Simulation summary

| formula | system | functional | remark | work function Φ [eV] |
|---|---|---|---|---|
| NiSi2 | (113) surface, fluorite structure, unreconstructed, terrace ending in a whole Si-Ni-Si layer, vicinal to (111), second lowest-energy edge termination in PBEsol at midway chemical potentials, whose least coordinated atom is Si with 5 neighbours, with 1 more Si atom per period than the crystal and its terraces would have | DFT (PBEsol) | not checked against measurements | 4.8 |